- Nb4Se7S in R3m: r²SCAN+D3(BJ) (remark: doubtful: the cell and its end members may not have kept one structure) ΔE_mix vs. R3m NbSe2 and R3m NbS2 -5.748 meV atom⁻¹